First-principles data

HfF4(ads) on clean W(110), coverage 0.88 per nm², intact | r2SCAN+rVV10 | shortest bond from adsorbate Hf to surface W: 2.77 Å | shortest bond from adsorbate F to surface W: 2.14 Å | largest change in Hf-F bond length on adsorption: 0.170 Å
HfCl4 adsorbed on bare WC(0001), ending in W, coverage 1.14 per nm², intact | rev-vdW-DF2 (remark: partly dissociated, with a bond stretched by over 18%; at best metastable, as a reacted form is lower in r2SCAN+rVV10) | shortest bond from adsorbate Hf to surface W: 2.83 Å